Calculated properties

YCu6Ge2 (P4/mmm), Ga_{Ge} center, site fraction 1/8; HSE06; substitution energy E_sub: 0.0 eV
LiLuTe2 (P-3m1), neutral V_{Te} center, relative to the pure elements, supercell of 36 atoms; HSE06 (remark: doubtful: it includes the strain energy of another functional's geometry); formation enthalpy: 4.4 eV
Ca2Pt4Zn3Ga (P-4m2), neutral Ca_{i} center, calculated in a cell of 30 atoms; HSE12s; DOS within ~0.4 eV of EF: 0.280 states/eV per atom
Sc12Ga2AlZn (Imm2); PBEsol; computed E_gap: 0.0 eV